DFT results

monoclinic Li5PaSe5 (lithium protactinium selenide) in C2/m was studied in r2SCAN meta-GGA, where its Pa 6d PDOS per atom integrated over occupied states equals 2.9, its Pa 5f PDOS per atom integrated over occupied states equals 1.7, its occupied Pa 5f band center relative to the valence band maximum equals -1.11 eV, its Se 4p PDOS per atom integrated over occupied states equals 4.8 and its occupied Se 4p band center relative to the valence band maximum equals -1.68 eV.
monoclinic KSbF5 in Cm was studied in r2SCAN meta-GGA, where its hole effective mass along b equals 6.9 m₀ and its hole mass along the a-axis equals 7.2 m₀.
trigonal BaScV2O8 (barium scandium vanadium oxide) in P-3m1 was studied in r2SCAN meta-GGA, where its O 2p PDOS per atom integrated over occupied states equals 4.8 and its O 2p-band center vs. E_F (occupied states) equals -1.84 eV.
Within r2SCAN+rVV10, rhombohedral CsInH (cesium indium hydride) in R-3m is found to have a real part of the dielectric constant at a wavelength of 633 nm of 4.5 and an imaginary relative permittivity (2nk) at 633 nm of 7.1.
orthorhombic Cs2RbAlAs2 (cesium rubidium aluminum arsenide) in Ibam was studied in r2SCAN+rVV10, where its abs(C_Q) for Rb equals 34.6 MHz, its highest Rb NQR frequency equals 17.4 MHz, its electric field gradient (EFG) V_zz at aluminum nuclei equals -0.29 ×10²¹ V/m², its η of the EFG at Al equals 0.60, its abs(C_Q) for Al equals 1.03 MHz and its highest Al NQR frequency equals 0.290 MHz.
AgScW2O8 in C2/c was studied in r2SCAN shifted to the HSE06 gap, where its n(0) equals 2.25, its ε_∞ equals 5.04, its n at 589 nm equals 2.33, its Δn(λ → ∞) equals 0.155, its birefringence at a wavelength of 589 nm equals 0.183 and its ν_d equals 18.
monoclinic Ba3Pt2Zn4 intermetallic in C2/m was studied in r2SCAN meta-GGA, where its average QTAIM atomic volume of Ba equals 27.9 Å3, its average QTAIM atomic volume of Pt equals 32.6 Å3 and its average QTAIM atomic volume of Zn equals 23.0 Å3.
Within r2SCAN shifted to the HSE06 gap, orthorhombic TlBF4 (thallium tetrafluoroborate) in Pnma is found to have a direct absorption onset at α = 1 μm⁻¹ of 6.97 eV, a calculated absorption onset energy minus bandgap of 0.11 eV, a direct absorption onset at α = 10 μm⁻¹ of 7.12 eV, a direct contribution to the absorption coefficient at 589 nm of 0.00 per μm and a photovoltaic efficiency limit of a 0.5 μm film from direct optical transitions of 0.0 %.
rhombohedral Ba2RhZn intermetallic in R3m was studied in r2SCAN+rVV10, where its dip position in the reflection spectrum equals 570 nm and its R at the reflectance dip equals 43 %.
Within r2SCAN meta-GGA, tetragonal Ti5Si2P in I4/mcm is found to have a bare Drude plasma energy of 2.64 eV, a minimum unscreened plasma energy over polarizations of 2.44 eV, a position of the lowest plasmon resonance of 18.87 eV, a solar absorptance of an opaque sample of 46 %, a T_vis of a 10 nm film of 25 % and a width of the hyperbolic region of 0.00 eV.
Within r2SCAN meta-GGA, monoclinic K2LiNbO4 (potassium lithium niobium oxide) in P21/c is found to have an average partial charge on potassium by Bader partitioning of 0.84 e, an average partial charge on lithium by Bader partitioning of 0.90 e, an average partial charge on niobium by Bader partitioning of 2.63 e and an average partial charge on oxygen by Bader partitioning of -1.30 e.
orthorhombic BaCuMg2S4 (barium copper magnesium sulfide) in Cmcm was studied in r2SCAN meta-GGA, where its electric field gradient (EFG) V_zz at barium nuclei equals -3.43 ×10²¹ V/m², its η of the EFG at Ba equals 0.77, its abs(C_Q) for Ba equals 19.6 MHz, its highest Ba NQR frequency equals 10.7 MHz, its electric field gradient (EFG) V_zz at copper nuclei equals -3.31 ×10²¹ V/m² and its η of the EFG at Cu equals 0.78.
Within r2SCAN meta-GGA, cubic HfTiCoNi intermetallic in F-43m is found to have an average volume per atom of 14.7 Å³/atom.
Within r2SCAN meta-GGA, tetragonal TaAu8 intermetallic in I4/mmm is found to have a N(E_F) including spin-orbit coupling of 0.41 per eV per atom.
Within r2SCAN shifted to the HSE06 gap, orthorhombic CsKSnO3 (cesium potassium tin oxide) in Cmcm is found to have a direct absorption onset at α = 1 μm⁻¹ of 4.26 eV, a calculated absorption onset energy minus bandgap of 0.45 eV, a direct absorption onset at α = 10 μm⁻¹ of 4.92 eV, a direct contribution to the absorption coefficient at 589 nm of 0.00 per μm and a photovoltaic efficiency limit of a 0.5 μm film from direct optical transitions of 0.0 %.
Within r2SCAN meta-GGA, hexagonal Ca3Ag2AuIn3 intermetallic in P-62m is found to have a bare Drude plasma energy of 4.43 eV, a minimum unscreened plasma energy over polarizations of 3.95 eV, a position of the lowest plasmon resonance of 10.66 eV, a localized surface plasmon resonance quality factor −ε_1/ε_2 at 633 nm of 0.53, a solar absorptance of an opaque sample of 33 % and a T_vis of a 10 nm film of 31 %.